Computed values

1. one O atom on free-standing graphene with a divacancy whose 4 rim atoms each carry one H, saddle-point configuration for penetration: r2SCAN+rVV10 distance to the membrane center plane 0.92 Å, Bader net charge Q_O -1.01 e, atomic magnetic moment of O, integrated over the PAW sphere 0.00 μ_B, closest O···C contact distance between guest and sheet 1.38 Å, maximum atomic displacement in the sheet 1.13 Å, sheet deformation energy 2.09 eV
2. bare (0001)-oriented cobalt surface, I atom (bonded to 3 Co of the surface; one of 4 alike) of reacted SiI4 (split into Si (on Co) and 4 × I (on Co)), at a coverage of 1.19/nm²: PBEsol ΔSCF on r2SCAN+rVV10 geometries (remark: not checked against measurements; other products may be lower) I 3d5/2 BE shift (after adding the work function of the surface without adsorbates, reference: I attached to Si in SiI$_{4}$ vapor) -1.88 eV
3. amorphous 1:1:2 indium-gallium-zinc oxide, O atom (neighbours In at 2.09 Å (which has 5 O), In at 2.11 Å (6 O), In at 2.18 Å (5 O)), no defects, quench no. 7, restructured to lower energy, spectral broadening 1 eV, energy calibration based on the experimental peak position of ZnO: r2SCAN with a full core hole (remark: such values missed their lab check; a learned potential made the glass) oxygen K-edge XAS onset (0.25 Mb cross-section threshold) 531.00 eV, centroid energy of the O K-edge absorption spectrum between 528 and 548 eV 538.26 eV, O K-edge XAS peak position (1st of 4 peaks) 532.5 eV, absorption peak position E$_{peak}$ at the O K edge (peak 2 of 4) 536.4 eV, photon energy at the 3rd of 4 O K-edge absorption maxima 539.7 eV, position of the 4th of 4 absorption peaks at the O K edge 541.4 eV
4. a-InGaZnO$_{4}$ at a low density of 4.75 g/cm³, Ga atom (bonded to 4 O; 3.30 Å from the defect) at an O vacancy with one H 4.1 Å away (charge +1; as H on metal; the missing O was bonded to 2 Ga and 1 Zn; the metals nearest to the vacant site are Zn at 2.0 Å, Ga at 2.5 Å, Ga at 3.3 Å, In at 3.6 Å and In at 3.7 Å): LAK on r2SCAN geometries (remark: such values missed their lab check; a learned potential made the glass; includes a lasting rearrangement of the glass) C_Q (e²qQ/h) of ⁷¹Ga 18.0 MHz
5. amorphous phase of Ni$_{72}$Al$_{18}$N$_{10}$, melt-quenched, spin-polarised run started ferromagnetic: DFT (PBEsol) (remark: a learned potential made the glass) mean site moment size 0.00 μ_B, largest atomic moment (magnitude) 0.03 μ_B
6. La$_{2}$O$_{3}$ glass, reaction La-O + NH3 → La-NH2 + H-O of one molecule with one La-O bond, attack at the La of one LaO7 unit, on a typical 2.34 Å bond whose leaving O is shared by 4 La at 96°, 102° and 102° to it: transition-state theory on r2SCAN+rVV10 (remark: not checked against measurements; a learned potential made the glass; other bonds change too; the search is unsure in glasses with a metal; the attacked bond doesn't fully break; a higher saddle may lie on the way; no tunnelling or back reaction) decadic logarithm of the rate in s⁻¹, normalised per bond, with the dissolved molecules in equilibrium with 1 bar of gas at 400 °C -4.4, decadic logarithm of the rate in s⁻¹, normalised per bond, with the dissolved molecules in equilibrium with 1 bar of gas at 900 °C -0.4
7. N_O substitutional defect near the Al$_{2}$O$_{3}$/GaN(0001) interface, a-Al$_{2}$O$_{3}$/GaN(000-1) N-face, interface 2, 1.1 Å into the a-Al$_{2}$O$_{3}$, site bonded to 3 Al: HISS (remark: one site in one model; the same calculation in HSE06 missed its lab check) spacing of the (q/q−1) and (q+1/q) charge transition levels, U_eff = ε(q/q−1) − ε(q+1/q), at q = 0 1.49 eV
8. a shorted capacitor of tetragonal (P4mm) KNbO3 (001) between V(001) electrodes, 16 cation planes thick, ending in NbO2 below and KO above, bcc V strained to fit the film, abrupt single-domain model, polarized away from the top interface, reached by spontaneous reversal from the opposite polarity, at the interface that the polarization points away from: r2SCAN+rVV10 (remark: not checked against measurements; the electrode is strained by up to 5.8%) O(film)–V(electrode) contacts per unit interface area 6.3 per nm², min. contact length (film O to electrode V) 1.75 Å, ⟨d⟩ of O(film)–V(electrode) contacts 1.75 Å, K(film)–V(electrode) contacts per unit interface area 31.7 per nm², min. contact length (film K to electrode V) 2.75 Å, ⟨d⟩ of K(film)–V(electrode) contacts 3.41 Å
9. 2H-phase MoS$_{2}$ (P63/mmc) with 4.17% Re-for-Mo substitution (dopant concentration 7.7×10²⁰ cm⁻³), ordered uncharged dopants in a bulk layered crystal, r2SCAN+rVV10-optimized lattice of the undoped material, spin-orbit effects ignored: r2SCAN on r2SCAN+rVV10 geometries (remark: not checked against measurements) rigid-band E$_{F}$ − E$_{CBM}$ of the pure host at equal electron concentration 0.105 eV, D(E$_{F}$) for rigid bands of the pure host at matched electron density 1.4e+22 per eV per cm³
10. hydroxylated α-Al2O3(0001), with 15.3 bridging OH per nm², gain peak (mostly the antisymmetric C-H stretch of CH3 bonded to Al) in the infrared difference spectrum (after less before, reacting groups only, field normal to the surface, 20 cm-1 line width) of the step O-SiMe3* + Al2Me6 → O-Al2Me5* + SiMe4 (earlier: SiMe3(NMe2) binds at O-H and loses NMe2 as HNMe2), 1.4 nm² cell: r2SCAN+rVV10 (remark: not checked against measurements; the product may have lower forms) height-matched single-line IR intensity gained per simulation cell 25 km/mol
11. bare monoclinic HfO2(001), Si atom (bonded to 2 N and 2 C) of intact adsorbed SiMe2(NMe2)2, coverage 0.95 per nm²: r2SCAN ΔSCF on r2SCAN+rVV10 geometries (remark: its lab check passed, but had no case like this; the surface is metastable, as it has a lower form; a bond of the surface opens) Si 2p3/2 core-level binding energy (CLBE, from the surface's pre-adsorption vacuum level, aligned to one measured peak) 106.78 eV
12. cleavage of the Si–Ge bond by HF in water for the Si(GeH$_{3}$)(SiH$_{3}$)(OH)-GeH$_{3}$ cluster model of SiGe, extra explicit waters: 3, etchant: 1 M, mechanism: associative: ωB97M-V/C-PCM//B3LYP-D4 (remark: this method missed its lab check) relative Gibbs energy of the pre-reactive complex (25 °C, separated reactants as zero) 23.7 kJ mol⁻¹, G(first intermediate, adduct) − G(separated reactants) at 25 °C 69.7 kJ mol⁻¹, ΔG of TS2 vs. separated reactants (Si–Ge cleavage, 25 °C) 85.8 kJ mol⁻¹, G$_{rel}$ of intermediate 2 after bond scission and attachment of a new group to the center (25 °C, reference: separated reactants) 67.1 kJ mol⁻¹, TS3 Gibbs energy vs. free reactants (2 H transfers, 25 °C) 69.0 kJ mol⁻¹, Gibbs free energy change from the separated reactants to the product complex at 25 °C -65.7 kJ mol⁻¹